InP (space group F-43m), slip by 1/2[1-10] on (111), in the shuffle set, under 2% compressive biaxial strain in the plane; r2SCAN; slip vector length 4.093 Å
cubic BN (space group F-43m), 1/6[11-2](111) slip, glide set, free-hole concentration of 2×10²⁰ cm⁻³; r2SCAN; slip vector length 1.474 Å
cubic RuGa (space group Pm-3m), glide by [001] on the (100) slip plane; r2SCAN; slip vector length 2.999 Å
cubic Ge (space group Fd-3m), 1/6[11-2](111) slip, glide set, free-hole concentration of 10×10²⁰ cm⁻³; r2SCAN; slip vector length 2.318 Å
hexagonal InN (space group P63mc), 1/3[-12-10](10-10) slip, interplanar spacing 2.05 Å at the slip plane; r2SCAN; slip vector length 3.548 Å
hexagonal ZnO (space group P63mc), 1/3[1-100](0001) slip, glide-set plane, 2% in-plane biaxial tension; r2SCAN; slip vector length 1.905 Å
orthorhombic IrSi (space group Pnma), glide by [001] on the (010) slip plane, 1.63 Å gap between the atomic planes sheared past each other, unit cell with b < a < c; r2SCAN; slip vector length 6.265 Å
AlSb (space group F-43m), slip by 1/2[1-10] on (111), in the shuffle set, with 10×10²⁰ free electrons per cm³; r2SCAN; slip vector length 4.368 Å
tetragonal TiAl (space group P4/mmm), 1/6[11-2](111) slip, 3% out-of-plane tensile strain, with work against the resulting constant stress counted in the energy; r2SCAN; slip vector length 1.647 Å
cubic InSb (space group F-43m), 1/2[1-10](111) slip, shuffle set, ε_xx = ε_yy = +2% with x and y in the slip plane; r2SCAN; slip vector length 4.728 Å
cubic SiC (space group F-43m), 1/6[11-2](111) slip, glide set, free-hole concentration of 10×10²⁰ cm⁻³; r2SCAN; slip vector length 1.778 Å
orthorhombic PtSi (space group Pnma), glide by [100] on the (010) slip plane, 1.80 Å gap between the atomic planes sheared past each other, unit cell with b < a < c; r2SCAN; slip vector length 5.617 Å
cubic HfN (space group Fm-3m), 1/2[1-10](110) slip, 3% out-of-plane tensile strain, with work against the resulting constant stress counted in the energy; r2SCAN; slip vector length 3.200 Å
hexagonal Ti (space group P63/mmc), 1/3[2-1-10](0001) slip; r2SCAN; slip vector length 2.936 Å
orthorhombic TiSi (space group Pnma), glide by [100] on the (010) slip plane, 1.82 Å separation of the atomic planes across the slip cut, lattice constants a > c > b; r2SCAN; slip vector length 6.506 Å
cubic BeTe (space group F-43m), 1/2[110](001) slip, interplanar spacing 1.42 Å at the slip plane; r2SCAN; slip vector length 4.001 Å